harmonic transition-state theory on optB88-vdW//rev-vdW-DF2 gives the reaction Ru(PF3)3* → Ru(PF3)2* + PF3* on Ru(0001) (remark: the same calculation in rev-vdW-DF2 missed its lab check on barriers; an earlier saddle may be higher) a lg(k_fwd/s⁻¹) at 200 °C of 8.3, a lg(k_fwd/s⁻¹) at 300 °C of 9.0, a lg(k_fwd/s⁻¹) at 400 °C of 9.6 and a 300 °C reverse rate constant per site at unit coverages, log10(k/s⁻¹) of 8.0.
harmonic transition-state theory on optB88-vdW//rev-vdW-DF2 predicts that the reaction MoO2Cl2* → MoO2Cl* + Cl* on Mo(321) precovered with 10.8 H per nm² (1.11 nm² cell) (remark: the same calculation in rev-vdW-DF2 missed its lab check on clean surfaces' barriers; a pose with a barely broken bond is lower; an adsorbed state may be short-lived; it may split as it lands; the layer rearranges into a higher form than its reference, and a lower one may exist; may be too fast, as any rise to the separated fragments isn't counted) has a lg(k_fwd/s⁻¹) at 200 °C of 13.0, a lg(k_fwd/s⁻¹) at 300 °C of 13.0 and a lg(k_fwd/s⁻¹) at 400 °C of 13.0.